DFT results

BH-covered Ir(100), slab area 1.19 × 10⁻¹⁴ cm² per cell; r2SCAN+rVV10//rev-vdW-DF2; ΔEf per adsorbate at 0.8 nm^-2 vs. BH3(g) and H2(g), mean -2.86 eV; ΔEf per adsorbate at 2.5 nm^-2 vs. BH3(g) and H2(g), mean -2.87 eV; ΔEf per adsorbate at 5.0 nm^-2 vs. BH3(g) and H2(g), mean -2.87 eV; ΔEf per adsorbate at 7.6 nm^-2 vs. BH3(g) and H2(g), mean -2.79 eV; ΔEf per adsorbate at 10.1 nm^-2 vs. BH3(g) and H2(g), mean -2.62 eV; ΔEf per adsorbate at 13.4 nm^-2 vs. BH3(g) and H2(g), mean -2.45 eV